Computed values

We ran r2SCAN on Ta5Cr2C5 in I4/mmm and found that its modulus of rigidity is 191 GPa and its tensile modulus is 445 GPa.

When diindium triselenide (In2Se3) in Cm is calculated with r2SCAN+rVV10, the modulus of rigidity is 14 GPa and the tensile modulus is 38 GPa.

When Zr2AuN in Cmcm is calculated with r2SCAN, the modulus of rigidity is 84 GPa and the tensile modulus is 218 GPa.

We ran r2SCAN on Sc3ThZrCN4 in P21/m and found that its modulus of rigidity is 113 GPa and its tensile modulus is 280 GPa.

When Ir4Ga3Al in Im-3m is calculated with r2SCAN, the modulus of rigidity is 75 GPa and the tensile modulus is 205 GPa.

We ran r2SCAN on MgFeAl2Cr2O8 in Imm2 and found that its modulus of rigidity is 85 GPa and its tensile modulus is 224 GPa.

When Ag2CdGeS4 in Pmn21 is calculated with r2SCAN+rVV10, the modulus of rigidity is 15 GPa and the tensile modulus is 41 GPa.

We ran r2SCAN on tetragonal tungsten bronze Ba3Ta5O15 and found that its modulus of rigidity is 108 GPa and its tensile modulus is 273 GPa.

We ran r2SCAN on V2W4B2C5 in P-6m2 and found that its modulus of rigidity is 243 GPa and its tensile modulus is 596 GPa.

When SbB4As3O16 in R3 is calculated with r2SCAN, the modulus of rigidity is 23 GPa and the tensile modulus is 55 GPa.

We ran r2SCAN on Ti2MoReRh2C3 in P63mc and found that its modulus of rigidity is 140 GPa and its tensile modulus is 359 GPa.

We ran r2SCAN+rVV10 on HgCd2Se2S in Cmc21 and found that its modulus of rigidity is 14 GPa and its tensile modulus is 38 GPa.

When LiAgHgSnS4 in I-4 is calculated with r2SCAN, the modulus of rigidity is 15 GPa and the tensile modulus is 40 GPa.

When dithallium telluride (Tl2Te) in P63/mmc is calculated with r2SCAN, the modulus of rigidity is 8 GPa and the tensile modulus is 21 GPa.

When Mn3Pd in Pm-3n is calculated with r2SCAN, the modulus of rigidity is 59 GPa and the tensile modulus is 149 GPa.

When YPdPt2 in P4/mmm is calculated with LDA, the modulus of rigidity is 79 GPa and the tensile modulus is 208 GPa.

We ran r2SCAN on LiAu14Zn10In3 in R3 and found that its modulus of rigidity is 22 GPa and its tensile modulus is 60 GPa.

When ordered Sn0.75Ge0.25PO4 in P21 is calculated with r2SCAN, the modulus of rigidity is 42 GPa and the tensile modulus is 100 GPa.

When La3TaSe3S4 in P63 is calculated with r2SCAN, the modulus of rigidity is 20 GPa and the tensile modulus is 54 GPa.

When Ta9N4 in R-3m is calculated with r2SCAN, the modulus of rigidity is 121 GPa and the tensile modulus is 319 GPa.

We ran r2SCAN+rVV10 on CsTaTe3 in P63/mmc and found that its modulus of rigidity is 12 GPa and its tensile modulus is 30 GPa.

When FeNiAs in Pm is calculated with r2SCAN, the modulus of rigidity is 52 GPa and the tensile modulus is 139 GPa.

When GeS in I4/m is calculated with r2SCAN+rVV10, the modulus of rigidity is 20 GPa and the tensile modulus is 48 GPa.

We ran r2SCAN on CuGeSiP3 in Cc and found that its modulus of rigidity is 63 GPa and its tensile modulus is 155 GPa.